Computed values

Calculations on LaTiNi2Ge2 (P-3m1, no. 164) ((0001) biaxial strain, ε = +1%) with r2SCAN yield a density of states within about 0.2 eV of the Fermi energy of 0.614 states/eV per atom, a strain-induced change in total energy of 2.881 meV atom⁻¹ and an average of the two in-plane principal stresses (tension taken as positive) of 2.714 GPa. With OFR2, we obtain for RuGe2 (P4/mmm) (on the lattice of RuSi2) a density of states within about 0.2 eV of the Fermi energy of 0.311 states/eV per atom. With PBEsol, we obtain for NaGaBi (C2/m, no. 12) (+3.6% shear, axes [100] and [010]) a density of states within about 0.2 eV of the Fermi energy of 0.125 states/eV per atom, a strain-induced change in total energy of 0.827 meV atom⁻¹ and a shear stress of 0.269 GPa. With v2-sregTM, we obtain for Ta3Pd2 (I4/mmm, no. 139) ((100) plane strained biaxially by +3%, remaining dimensions unchanged) a density of states within about 0.2 eV of the Fermi energy of 0.735 states/eV per atom. Calculations on Cr4TiC5 (R-3m, no. 166) with PBEsol yield a density of states within about 0.2 eV of the Fermi energy of 0.836 states/eV per atom, an electron spin polarization in an energy window around EF of 38.78 % and a largest local magnetic moment (spin contribution) of 1.132 μB. With r²SCAN+D4, we obtain for 1T-SiTe2 (P-3m1) (+2.4% uniaxial strain along [1-100], other dimensions held) a density of states within about 0.2 eV of the Fermi energy of 0.417 states/eV per atom, an average vF of 4.666 10⁵ m/s, a strain-induced change in total energy of 4.120 meV atom⁻¹ and a uniaxial stress σ (positive in tension) of 1.968 GPa. With LDA (VWN), we obtain for MnNiS2 (P-4m2) a density of states within about 0.2 eV of the Fermi energy of 0.577 states/eV per atom and an average vF of 2.926 10⁵ m/s. With WC, we obtain for In3Al2N4As (Imm2, no. 44) ((001) biaxial strain, ε = -0.8%) a density of states within about 0.2 eV of the Fermi energy of 0.086 states/eV per atom.